Computed values

crystal	space group	theory	result
KNa2Au3SbAs	R3m, No. 160	HSE06	ΔEf -0.47 eV atom⁻¹
ZrV3B4	Pmm2, No. 25	r2SCAN	ΔEf -0.79 eV atom⁻¹
TlScF6	R-3, No. 148	HISS	theoretical smallest direct gap 7.844 eV
LaH2I	R-3m, No. 166	PET-OMAD-S+D3(BJ) (machine-learned potential)	bulk modulus B 47 GPa
Mg2CdTe3	Cmc21	HSE06	theoretical band-gap energy 2.71 eV
TiSi2C3	P63mc, No. 186	PBEsol+DMFT	largest screened d-shell local moment in the paramagnetic phase 0.000 μB; max. instantaneous d moment 1.464 μB
Ca2PtPd	Fm-3m, No. 225	HSEsol	lowest zone-centre optic mode frequency (negative when imaginary) 67.68 1/cm
Sr4ZnO5	I4, No. 79	HSE06	theoretical smallest direct gap 4.180 eV